Simulation summary

NaLiB2C2 (space group P-6m2), +1% uniaxial strain along [0001] | r²SCAN | energy relative to the unstrained structure 0.496 meV/atom | uniaxial stress σ (positive in tension) 2.041 GPa
Hf2SnS4Se2 (space group P3m1), +1.5% biaxial strain in the (0001) plane, other dimensions held | LDA | energy relative to the unstrained structure 4.819 meV/atom | average of the two in-plane principal stresses (tension taken as positive) 2.366 GPa
CdZn4S2Se3 (space group R3m), -2.4% biaxial strain in the (0001) plane | PET-OMat-S (machine-learned potential) | energy relative to the unstrained structure 9.979 meV/atom | average of the two in-plane principal stresses (tension taken as positive) -2.928 GPa
Co5Cu3 (space group R-3m), +1.5% biaxial strain in the (0001) plane | PET-OMat-S (machine-learned potential) | energy relative to the unstrained structure 5.622 meV/atom | average of the two in-plane principal stresses (tension taken as positive) 5.175 GPa
As1 Nb3 P3 Ta1 (space group No. 8), -3% biaxial strain parallel to (001) | PET-MAD-S 1.6 (machine-learned potential) | energy relative to the unstrained structure 28.23 meV/atom | average of the two in-plane principal stresses (tension taken as positive) -9.513 GPa
Ge2 Se3 Sn4 Te3 (space group No. 10), -0.5% biaxial strain parallel to (001) | PET-MAD-S 1.6 (machine-learned potential) | energy relative to the unstrained structure 0.275 meV/atom | average of the two in-plane principal stresses (tension taken as positive) -0.324 GPa
L12-ordered Fe₃Pt, +3% [110] uniaxial strain | MACE-MPA-0 (machine-learned potential) | energy relative to the unstrained structure 2.350 meV/atom | uniaxial stress σ (positive in tension) 1.689 GPa
Np1 Sn3 (space group No. 221), +4.5% biaxial strain parallel to (001) | PET-OMat-S (machine-learned potential) | energy relative to the unstrained structure 14.95 meV/atom | average of the two in-plane principal stresses (tension taken as positive) 2.620 GPa
C4 Co1 Hg1 N4 Se4 (space group No. 82), +1.6% biaxial strain parallel to (001) | PET-OMat-S+D3(BJ) (machine-learned potential) (remark: doubtful: it relaxed to a cell whose proportions differ from the given one's by over 8%) | energy relative to the unstrained structure 0.690 meV/atom | average of the two in-plane principal stresses (tension taken as positive) 0.340 GPa
rhombohedral LaAlO3 (space group R-3c), +2% biaxial strain in the (10-10) plane | PBEsol | energy relative to the unstrained structure 8.153 meV/atom | average of the two in-plane principal stresses (tension taken as positive) 6.755 GPa
Co1 Si1 V1 (space group No. 62), [100]–[010] shear strain: +3.6% | SevenNet-l3i5 (machine-learned potential) | energy relative to the unstrained structure 4.994 meV/atom | shearing stress 3.680 GPa
Al1 Ga1 In2 P4 (space group No. 160), +0.8% biaxial strain parallel to (0001) | PET-OMAD-S (machine-learned potential) | energy relative to the unstrained structure 1.329 meV/atom | average of the two in-plane principal stresses (tension taken as positive) 1.153 GPa
Ca5 Ni2 S12 Sr3 (space group No. 155), -0.8% biaxial strain parallel to (11-20) | PBEsol | energy relative to the unstrained structure 0.913 meV/atom | average of the two in-plane principal stresses (tension taken as positive) -0.773 GPa
Ca1 Ge4 Mg2 Sr1 Zn2 (space group No. 21), +1% [001] uniaxial strain | PET-OMAD-S (machine-learned potential) | energy relative to the unstrained structure 0.415 meV/atom | uniaxial stress σ (positive in tension) 0.610 GPa
B3 Cr2 (space group No. 63), -0.5% [010] uniaxial strain | SevenNet-l3i5 (machine-learned potential) | energy relative to the unstrained structure 0.218 meV/atom | uniaxial stress σ (positive in tension) -1.801 GPa
Co4 Cu1 Ta1 (space group No. 216), +4.5% biaxial strain parallel to (001) | PBEsol | energy relative to the unstrained structure 46.72 meV/atom | average of the two in-plane principal stresses (tension taken as positive) 13.09 GPa
wurtzite indium mononitride, [11-20]–[1-100] shear strain: +3% | r²SCAN | energy relative to the unstrained structure 2.476 meV/atom | shearing stress 1.688 GPa
As1 P1 Ta1 (space group No. 13), +0.8% [010] uniaxial strain | PET-MAD-S 1.6 (machine-learned potential) | energy relative to the unstrained structure 0.512 meV/atom | uniaxial stress σ (positive in tension) 1.203 GPa
Ge1 O6 Si2 (space group No. 21), +1.6% biaxial strain parallel to (001) | rigid-ion Morse (force field) | energy relative to the unstrained structure 3.064 meV/atom | average of the two in-plane principal stresses (tension taken as positive) 2.049 GPa
Nb2 Ni1 Pt1 (space group No. 10), +0.75% biaxial strain parallel to (001) | CHGNet 0.3.0 (machine-learned potential) | energy relative to the unstrained structure 3.489 meV/atom | average of the two in-plane principal stresses (tension taken as positive) 1.029 GPa
Rh2CoPb (space group I4/mmm), +4.5% shear strain between [001] and [100] | PET-OMat-S (machine-learned potential) | energy relative to the unstrained structure 6.370 meV/atom | shearing stress 2.888 GPa
AuBe5-type UNi₅, +1% biaxial strain parallel to (001) | GAM | energy relative to the unstrained structure 1.479 meV/atom | average of the two in-plane principal stresses (tension taken as positive) 2.413 GPa
As2 Ga3 In1 Sb2 (space group No. 156), +3.6% strain along the [1-100] axis, no transverse cell relaxation | SG4 | energy relative to the unstrained structure 9.394 meV/atom | uniaxial stress σ (positive in tension) 3.044 GPa
C₂H₆Cd (space group No. 14), [010]–[100] shear strain: +2.25% | rVV10 | energy relative to the unstrained structure 0.097 meV/atom | shearing stress 0.105 GPa